According to PBE0, a neutral oxygen vacancy defect in scheelite-type bismuth orthoarsenate (24-atom cell) has a calculated largest energy gap near the Fermi level of 4.734 eV and a calculated HOMO-LUMO gap of 4.734 eV.
When Mg0.5Zn0.5O (alloy) is measured, the band gap is 4.5 eV (film). According to HSE06@PBE, a neutral Mg-on-Zn antisite (site 1 of 3) in MgZnO2 (P3m1) (36-atom cell) has a calculated largest energy gap near the Fermi level of 3.516 eV and a calculated HOMO-LUMO gap of 3.516 eV.
At the r2SCAN+rVV10 level, a (001)-oriented rock salt yttrium monoantimonide surface (No. 225) (15.3 Å film) shows a D(E) averaged from about 0.2 eV below to about 0.2 eV above E_F of 0.090 states/eV per atom.
According to SevenNet-0 (machine-learned potential), ruthenium cobalt silicide (RuCoSi2) (No. 4) has an arithmetic mean of the Voigt and Reuss shear moduli of 54.67 GPa, a VRH Young's modulus of 149.9 GPa, a Poisson's ratio from the Hill-averaged bulk and shear moduli of 0.371, a longitudinal acoustic velocity (polycrystalline average) of 5.979 km/s, a v_t (polycrystal) of 2.710 km/s and a Debye temperature from elastic constants of 396.8 K.
At the DFT-PBE level, Si3GeCSn (P1) shows an orientationally averaged effective hole mass (harmonic average) of 0.243 m₀.
In experiments on bulk SnO (P4/nmm), the smallest direct gap is 2.5 eV. At the vdW-DF-cx level, an isolated sheet of α-tin(II) oxide (1 layer) shows a calculated direct band gap of 3.176 eV.
According to WC, a (001)-oriented surface of titanium iridium silicide (TiIrSi2) (No. 11) (18.1 Å film) has a D(E) averaged from about 0.2 eV below to about 0.2 eV above E_F of 0.538 states/eV per atom.
At the PBE+D3(BJ) level, an isolated sheet of TiSSe (No. 156) (2 layers) shows a work function φ of 5.41 eV.
Measurements on In0.5Al0.5N (alloy, wurtzite, P63mc) find an optical gap of 2.56 eV (film, sputtered on sapphire, degenerate n-type 10^20-10^21 cm-3, Burstein-Moss shifted). At the DFT-r2SCAN level, neutral antisite aluminum on the indium sublattice in ordered In0.5Al0.5N (No. 156) (36-atom cell) shows a calculated largest energy gap near the Fermi level of 1.562 eV and a calculated HOMO-LUMO gap of 1.562 eV.
According to DFT-PBE, a sulfur dopant on a chlorine site (9-fold site) in BaSrF2Cl2 (No. 74) (1 in 8) has a cell length a of 6.066 angstrom, a b-axis lattice constant of 6.128 angstrom, a cell parameter along the c axis of 14.45 angstrom, a ⟨d_NN⟩ (dopant site, 9-fold coordination) of 3.217 angstrom and an atomic volume change ΔΩ/Ω_0 of 0.457 %.
At the DFT-PBE level, Ta3Se4 (C2/m) shows a ΔH_f of -0.64 eV/atom.
In the lab, SnO2 (P42/mnm) shows a band gap of 3.6 eV (n-type). According to PBE+D3(BJ), the (100) surface of rutile SnO2 (P42/mnm) (4.8 Å film) has a calculated E_gap of 1.50 eV.